Calculations on ordered Cs0.5Rb1.5CdPb (Pm, monoclinic) with r2SCAN shifted to the HSE06 gap yield a n(0) of 3.49, a high-frequency dielectric constant of 12.1, a refractive index n (λ = 589 nm) of 3.40, a double refraction at long wavelengths of 0.780, a double refraction for 589 nm light of 1.736 and a direct-transition absorption onset at α = 1 × 10⁴ cm⁻¹ of 0.74 eV.